{"compound": "otherwise clean silicon(001)-2×1, strained by −3.0% in-plane", "system": "reaction Cl* + H* → HCl(g) (recombinative desorption) at neighbouring atoms of two dimers in one row (Si-Cl and Si-H), 2.22 nm² supercell", "method": "rev-vdW-DF2//r2SCAN+rVV10", "remark": "r2SCAN+rVV10 missed its lab check on barriers; a state with two lone dangling bonds may have a lower, spin-polarized form; no saddle was found", "E_a [eV]": 2.19}
{"compound": "β-Si₃N₄(0001) with surface group densities of 6.0 nm⁻² for NH₂ and 6.0 nm⁻² for NH", "system": "etch step (*N)2(*NH)Sn(NH2) + HF(g) + H2O(g) → (*N)2(*NH)SnF + H2O(g) + NH3(g) (HF replacing NH2, with H2O as the proton's relay; Sn in place of the reacting Si atom), cell area 1.50 nm²", "method": "rev-vdW-DF2//r2SCAN+rVV10", "remark": "r2SCAN+rVV10 missed its lab check on barriers", "activation barrier (from an intermediate) [eV]": 0.33, "transition state energy E_TS referenced to the free reactants [eV]": -1.06, "reverse energy barrier ΔE‡ relative to an intermediate [eV]": 0.48, "overall activation barrier including desorption (largest uphill energy difference from any state to a later one) [eV]": 0.91}
{"compound": "a-Al₂O₃ with an OH site density of 7.2 sites/nm²", "system": "reaction butanal → C4H7O* + H* (as an enolate), surface cell area 1.11 nm²", "method": "ωB97M-V//r2SCAN+rVV10", "remark": "r2SCAN+rVV10 missed its lab check on barriers; includes a surface proton's move; one patch of a glass that a learned potential made; the slab has a lower form", "activation barrier from the adsorbed state [eV]": 1.17}
{"compound": "H-covered Si(001)-2×1", "system": "reaction SiH3(g) + H* → SiH4(g) (abstraction by a radical) at a surface Ge atom next to Ge, 2.36 nm² cell", "method": "HSE06-D3(BJ)//r2SCAN+rVV10", "remark": "r2SCAN+rVV10 missed its lab check on barriers", "activation energy from the adsorbed state [eV]": 0.22, "relative energy of the transition state (zero = separated reactants) [eV]": -0.12, "reverse reaction barrier relative to the adsorbed product state [eV]": 1.02, "overall barrier height, largest energy difference between any state and a later, higher one, counting desorption [eV]": 0.33}
{"compound": "Ge(100)-(2×1), with one H on each dimer atom", "system": "etch step (*Ge)2(*GeH)GeH + HBr(g) → (*Ge)2(*GeH)GeBr + H2(g) (HBr replacing H), 1.28 nm² cell", "method": "rev-vdW-DF2//r2SCAN+rVV10", "remark": "r2SCAN+rVV10 missed its lab check on barriers; a lower path may exist", "activation energy from the adsorbed state [eV]": 0.91, "transition state energy E_TS referenced to the free reactants [eV]": 0.70, "activation energy of the reverse reaction starting from the adsorbed products [eV]": 1.67, "overall activation barrier including desorption (largest uphill energy difference from any state to a later one) [eV]": 0.91}
{"compound": "α-cristobalite SiO₂ cut along the (101) plane and hydroxylated to 4.9 Q³ Si–OH groups per nm²", "system": "etch step (*O)3Si(CH3) + H2O(g) → (*O)2Si(CH3)(OH) + *OH (H2O breaking the Si-O back bond), cell area 1.63 nm²", "method": "RPBE//r2SCAN+rVV10", "remark": "r2SCAN+rVV10 missed its lab check on barriers", "activation energy from the adsorbed state [eV]": 2.15, "transition state energy E_TS referenced to the free reactants [eV]": 1.89, "reverse barrier [eV]": 1.49}
{"compound": "4H-SiC(0001) with a monolayer of H (one on each outermost Si atom)", "system": "etch step (*C)3SiH + I(g) → (*C)3Si• + HI(g) (I• taking H), cell area 0.98 nm²", "method": "HSE06-D3(BJ)//r2SCAN+rVV10 with a ωB97M-V cluster correction", "remark": "r2SCAN+rVV10 missed its lab check on barriers; no saddle was found; on the hexagonally stacked one of this polytype's two terraces; semilocal DFT tends to lower or remove radicals' barriers", "activation energy from the adsorbed state [eV]": 1.13}
{"compound": "clean copper (111) surface", "system": "reaction Si(nBu)(OH)3 → C4H11O3Si* + H* (by C-H scission; Si(nBu)(OH)3 = butyltrihydroxysilane), surface cell area 0.88 nm²", "method": "r2SCAN+rVV10", "remark": "this method missed its lab check on barriers; crowded by its periodic images", "activation barrier from the adsorbed state [eV]": 1.43, "ΔE_TS (vs. separated reactants) [eV]": 0.31}
{"compound": "(101̄0)-oriented AlN functionalized with a single NH₂ at every surface Al site and a single H at every surface N site", "system": "reaction N-AlMe2* + H → N-AlMe(CH2)* + H2 (hydrogen abstraction by a radical; following N-H* + AlMe3 → N-AlMe2* + CH4; the grafted Al is bonded to one N and one NH2 of the surface), cell area 0.93 nm²", "method": "r2SCAN+rVV10", "remark": "not checked against measurements", "activation energy from the adsorbed state [eV]": 0.10, "transition state energy E_TS referenced to the non-interacting reactants [eV]": 0.03, "reverse barrier height measured from the adsorbed product state [eV]": 0.43, "largest energy rise from any state to any later state along the reaction coordinate, including product desorption [eV]": 0.10}
{"compound": "bare TiN(100)", "system": "reaction ZnEt2 → ZnEt* + Et* (ZnEt2 = diethylzinc), 1.16 nm² cell", "method": "RPBE//r2SCAN+rVV10", "remark": "r2SCAN+rVV10 missed its lab check on barriers", "activation barrier from the adsorbed state [eV]": 1.20, "ΔE_TS (vs. separated reactants) [eV]": 1.54}
{"compound": "aminated monoclinic HfO₂(001) surface with 3.8 NH₂ and 3.8 OH groups per nm² (all in bridging sites)", "system": "reaction SiMe3(NMe2) → SiMe3* + NMe2* (SiMe3(NMe2) = (dimethylamino)trimethylsilane), surface cell area 1.06 nm²", "method": "ωB97M-V//r2SCAN+rVV10", "remark": "r2SCAN+rVV10 missed its lab check on barriers; the slab has a lower form", "activation barrier from the adsorbed state [eV]": 0.89, "ΔE_TS (vs. separated reactants) [eV]": 0.12}
{"compound": "H-passivated Si₀.₇₅Ge₀.₂₅(001)-(2×1) strained to the Si lattice constant (−1.0%)", "system": "reaction H* + H* → H2(g) (recombinative desorption) at neighbouring atoms of two dimers in one row (Si-H and Si-H), 2.36 nm² supercell", "method": "ωB97M-V//r2SCAN+rVV10", "remark": "r2SCAN+rVV10 missed its lab check on barriers; one random arrangement of the alloy", "E_a [eV]": 2.83, "reverse reaction barrier relative to the adsorbed product state [eV]": 0.13, "overall barrier height, largest energy difference between any state and a later, higher one, counting desorption [eV]": 2.83}